Computed values

With rev-vdW-DF2 on r2SCAN+rVV10 geometries, we obtain for lone Cr atom on a substrate-free pristine 1T-PtSe₂ single layer (remark: not checked against measurements; may not be converged; assumes that the spin changes freely) a cross-layer diffusion barrier from the global-minimum site of 1.24 eV.
With RPBE on r2SCAN+rVV10 geometries, we obtain for one Zr atom on free-standing graphene with a divacancy whose 4 rim atoms are each terminated by one H (remark: not checked against measurements; leaving the opening costs more; a lower state that displaces an atom of the sheet isn't counted) a cross-layer diffusion barrier from the global-minimum site of 1.50 eV.
Calculations on one Y atom on a free-standing octahedral (1T) SnS₂ monolayer missing one S atom from the upper face and a nearest S atom from the lower face with HSE06+rVV10 on r2SCAN+rVV10 geometries (remark: not checked against measurements) yield a cross-layer diffusion barrier from the global-minimum site of 2.57 eV.
With HSE06+rVV10 on r2SCAN+rVV10 geometries, we obtain for Ta (single atom) / free-standing pristine 1L 1H-WS₂ (remark: not checked against measurements; assumes that the spin changes freely; a lower state that displaces an atom of the sheet isn't counted) a cross-layer diffusion barrier from the global-minimum site of 2.29 eV.